First-principles data

hydroxylated monoclinic ZrO2(-111), with 4.5 bridging OH per nm², surface Zr atom (bonded to 6 O; 1.3 Å below the adsorbate-free surface's top heavy atom) beside the adsorbed product of the step O-H* + GaMe3 → O-GaMe2* + CH4, coverage 0.75 per nm²; HSE06 ΔSCF on r²SCAN+rVV10 geometries (remark: its lab check passed, but had no case like this; its calibration, in a metal, may not carry over; the product may have lower forms; less sure for a transition metal in a compound); core-level Zr 3d5/2 binding energy (from the vacuum level of the adsorbate-free surface, calibrated to one measured line) 186.55 eV